amorphous Ga-Zn oxide (Ga:Zn = 1:2), Ga atom (bonded to 5 O at 1.88 to 2.02 Å), defect-free, quenched sample 6 / LAK on r2SCAN geometries (remark: such values missed their lab check; a learned potential made the glass) / C_Q(⁷¹Ga): 22.0 MHz
In-Ga-O in the amorphous phase (In:Ga at. ratio 1:5), Ga atom (bonded to 4 O; 3.71 Å from the defect) at an O vacancy (charge +2; the missing O was bonded to 1 In and 2 Ga; nearest metals Ga at 1.9 Å, In at 2.2 Å, Ga at 2.3 Å, Ga at 3.2 Å and Ga at 3.3 Å) / r2SCAN (remark: such values missed their lab check; a learned potential made the glass) / C_Q(⁷¹Ga): -22.1 MHz / quadrupolar asymmetry parameter η$_{Q}$: 0.47
amorphous Ga2O3, Ga atom (bonded to 5 O; 3.52 Å from the defect) at an O vacancy with one H 3.0 Å away (charge -1; as H on metal; the missing O was bonded to 3 Ga; the metals nearest to the vacant site are Ga at 1.0 Å, Ga at 1.8 Å, Ga at 2.5 Å, Ga at 3.0 Å and Ga at 3.2 Å) / LAK on r2SCAN geometries (remark: such values missed their lab check; a learned potential made the glass; metals trap two of the electrons; includes a lasting rearrangement of the glass) / C_Q(⁷¹Ga): -22.4 MHz
amorphous In-Ga-Zn oxide (In:Ga:Zn = 2:1:1), Ga atom (with a share of the trapped electrons; neighbours O at 1.99, 2.05, 2.06 and 2.18 Å; nearest metal Ga at 2.64 Å; 1.58 Å from the defect) at an O vacancy with one H 2.1 Å away (charge -1; as H on metal; the missing O was bonded to 2 Ga and 1 Zn; the metals nearest to the vacant site are Ga at 1.6 Å, Zn at 1.9 Å, Ga at 1.9 Å, Ga at 2.7 Å and Zn at 3.4 Å) / HSE06 on r2SCAN geometries (remark: such values missed their lab check; a learned potential made the glass; it may ionize in a larger cell; metals trap two of the electrons, and in HSE06 such forms are almost never as stable as charge +1) / C_Q(⁷¹Ga): -15.9 MHz / quadrupolar asymmetry parameter η$_{Q}$: 0.50
amorphous In-Ga-Zn-O (In:Ga:Zn = 1:2:1), Ga atom (bonded to 5 O; 4.00 Å from the defect) at an O vacancy with one H 2.4 Å away (charge -1; as H on metal; the missing O was bonded to 3 Ga; the metals nearest to the vacant site are Ga at 1.4 Å, Zn at 2.0 Å, Ga at 2.3 Å, Zn at 3.0 Å and Ga at 3.2 Å) / r2SCAN (remark: such values missed their lab check; a learned potential made the glass; metals trap two of the electrons, and in HSE06 such forms are almost never as stable as charge +1) / C_Q(⁷¹Ga): -26.8 MHz / quadrupolar asymmetry parameter η$_{Q}$: 0.65
amorphous Ga-Zn oxide (Ga:Zn = 2:1), Ga atom (bonded to 4 O at 1.82 to 1.88 Å) (the highest in coupling of 4 such), defect-free, quenched sample 3 / r2SCAN with semicore states (remark: such values missed their lab check; a learned potential made the glass) / C_Q(⁷¹Ga): 20.2 MHz
amorphous In-Ga-Zn-O (In:Ga:Zn = 1:3:6), Ga atom (bonded to 4 O; 2.96 Å from the defect) at an O vacancy (charge +2; the missing O was bonded to 1 Ga and 2 Zn; nearest metals Zn at 2.3 Å, Zn at 2.4 Å, Zn at 2.9 Å, Ga at 3.0 Å and Ga at 3.1 Å) / r2SCAN (remark: such values missed their lab check; a learned potential made the glass; includes a lasting rearrangement of the glass) / C_Q(⁷¹Ga): 8.7 MHz / quadrupolar asymmetry parameter η$_{Q}$: 0.73
amorphous In-Ga-Zn-O (In:Ga:Zn = 2:1:3), Ga atom (bonded to 4 O; 3.73 Å from the defect) at an O vacancy (charge +2; the missing O was bonded to 2 In and 1 Zn; nearest metals In at 2.3 Å, In at 2.5 Å, Zn at 2.8 Å, Ga at 2.9 Å and Ga at 3.0 Å) / LAK on r2SCAN geometries (remark: such values missed their lab check; a learned potential made the glass) / C_Q(⁷¹Ga): -13.6 MHz
amorphous In-Ga-Zn-O (In:Ga:Zn = 1:4:1), Ga atom (neighbours O at 1.80, 1.83, 1.88 and 1.96 Å; nearest metal Ga at 3.09 Å; 3.34 Å from the defect) at an O vacancy (charge +2; the missing O was bonded to 3 Ga; nearest metals Ga at 2.4 Å, Ga at 2.8 Å, Ga at 2.9 Å, Ga at 3.2 Å and Ga at 3.3 Å) / r2SCAN (remark: such values missed their lab check; a learned potential made the glass; includes a lasting rearrangement of the glass) / C_Q(⁷¹Ga): 28.1 MHz / quadrupolar asymmetry parameter η$_{Q}$: 0.08
amorphous In-Ga oxide (In:Ga = 2:1), Ga atom (bonded to 6 O; 3.11 Å from the defect) at interstitial H (charge -1; as H on metal; nearest metals Ga at 1.8 Å, In at 1.9 Å, Ga at 2.5 Å, Ga at 2.9 Å and Ga at 3.1 Å) / r2SCAN (remark: such values missed their lab check; a learned potential made the glass; usually not the lowest form at this charge) / C_Q(⁷¹Ga): -20.5 MHz / quadrupolar asymmetry parameter η$_{Q}$: 0.35
In-Ga-O in the amorphous phase (In:Ga at. ratio 1:1), Ga atom (bonded to 4 O; 2.75 Å from the defect) at interstitial H (charge -1; as a hydroxyl; nearest metals In at 2.4 Å, Ga at 2.4 Å, Ga at 2.5 Å, Ga at 2.8 Å and Ga at 3.1 Å) / LAK on r2SCAN geometries (remark: such values missed their lab check; a learned potential made the glass; it may ionize in a larger cell; metals trap two of the electrons, and in HSE06 such forms are almost never as stable as charge +1) / C_Q(⁷¹Ga): 23.4 MHz
Ga-Zn-O in the amorphous phase (Ga:Zn at. ratio 5:1), Ga atom (with a share of the trapped electrons; neighbours O at 1.86, 1.93 and 1.93 Å; nearest metal Ga at 2.46 Å; 1.7 Å from the defect) at an O vacancy with one H 2.1 Å away (charge -1; as H on metal; the missing O was bonded to 3 Ga; the metals nearest to the vacant site are Ga at 1.5 Å, Ga at 1.7 Å, Ga at 2.5 Å, Ga at 3.5 Å and Zn at 3.5 Å) / r2SCAN (remark: such values missed their lab check; a learned potential made the glass; metals trap two of the electrons) / C_Q(⁷¹Ga): -25.7 MHz / quadrupolar asymmetry parameter η$_{Q}$: 0.40
In-Ga-O in the amorphous phase (In:Ga at. ratio 1:2), Ga atom (bonded to 5 O; 3.97 Å from the defect) at an O vacancy (charge +2; the missing O was bonded to 3 Ga; nearest metals Ga at 1.8 Å, Ga at 2.1 Å, Ga at 2.8 Å, In at 3.1 Å and Ga at 3.5 Å) / LAK on r2SCAN geometries (remark: such values missed their lab check; a learned potential made the glass) / C_Q(⁷¹Ga): -24.5 MHz
amorphous In-Ga-Zn-O (In:Ga:Zn = 2:3:1), Ga atom (bonded to 4 O; 2.69 Å from the defect) at interstitial H (charge -1; as H on metal; nearest metals Ga at 1.7 Å, Zn at 1.8 Å, Ga at 2.7 Å, Ga at 3.1 Å and In at 3.2 Å) / HSE06 on r2SCAN geometries (remark: such values missed their lab check; a learned potential made the glass; usually not the lowest form at this charge) / C_Q(⁷¹Ga): -15.5 MHz
amorphous In-Ga-Zn-O (In:Ga:Zn = 3:1:2), Ga atom (bonded to 4 O; 2.34 Å from the defect) at interstitial H (charge -1; as a hydroxyl; nearest metals Ga at 2.3 Å, Zn at 2.5 Å, In at 2.6 Å, In at 2.8 Å and Zn at 2.8 Å) / LAK on r2SCAN geometries (remark: such values missed their lab check; a learned potential made the glass; it may ionize in a larger cell; metals trap two of the electrons, and in HSE06 such forms are almost never as stable as charge +1) / C_Q(⁷¹Ga): 35.3 MHz
Ga-Zn-O in the amorphous phase (Ga:Zn at. ratio 1:1), Ga atom (bonded to 4 O; 2.74 Å from the defect) at an O vacancy holding two H (charge +2; as one H on metal and a hydroxyl; the missing O was bonded to 2 Ga and 1 Zn; nearest metals Ga at 1.8 Å, Zn at 2.2 Å, Ga at 2.9 Å, Zn at 3.1 Å and Ga at 3.2 Å) / HSE06 on r2SCAN geometries (remark: such values missed their lab check; a learned potential made the glass) / C_Q(⁷¹Ga): 10.0 MHz